Simulation summary

According to DFT (r2SCAN), Ce5Zr3O16 [C222] has a cell volume per atom of 12.8 Å3/atom.
At the r²SCAN+U level, mullite-type Bi2Fe2Ga2O9 shows a density of 6.70 g cm⁻³ and an energy above the convex hull of competing phases of 8 meV atom⁻¹.
According to DFT (r2SCAN), Hf2SiAs3 [P-4m2] has a coherence length ξ of the defect-free superconductor calculated with the r2SCAN functional of 783 nm, a defect-free London length λ_L with the r2SCAN functional of 61 nm, a r2SCAN product λ⟨ω²⟩ of EPC constant and mean square phonon frequency of 174 meV² and an Allen–Dynes logarithmic average frequency of 14.9 meV.
At the r²SCAN+U level, Sr2Co(SeO3)3 [P-1] shows a magnetic moment of 0.00 μB per atom.
At the r²SCAN+DMFT at 600 K with a fixed double counting, paramagnetic, with an assumed rate for phonons level, GdCo2Ge2 [I4/mmm] (remark: with mostly assumed scattering) shows a dc resistivity ρ at T = 600 K (DMFT) of 45 μΩ-cm and a S (DMFT, 600 K) of 31.4 μV/K.
According to r²SCAN with independent particles and r²SCANh's gap, Cs2Ti5O11 [C2/m] (gap: own, wavelength: 589, thickness: 500) has a spread of the absorption onset energy E_onset between polarisations of 0.42 eV, an abs. coeff. (589 nm) of 0.00 per μm, a theoretical maximum solar cell efficiency for a film 500 nm thick of 0.0 %, an IPA optical dielectric constant of 4.10 and an Abbe value of 24.8.
According to DFT (r2SCAN), Zr2Ti2C3 [C2/m] has a density of 5.56 g cm⁻³, an energy above the convex hull of competing phases of 15 meV atom⁻¹, a cohesive energy of the solid of 7.15 eV/atom and a DOS at E_F of 0.38 per eV per atom.
According to an independent-particle absorption spectrum (r²SCAN+rVV10, shifted to HSE06's gap), ordered Mg0.75Cd0.25Se [P-43m] has an E(α = 1 μm⁻¹) of 3.05 eV, an independent-particle birefringence Δn in the long-wavelength limit of 0.000, a spread of the absorption onset energy E_onset between polarisations of 0.00 eV, an independent-particle refractive index in the long-wavelength limit of 2.17, an IPA optical dielectric constant of 4.73 and a calculated absorption onset relative to the band gap of 0.02 eV.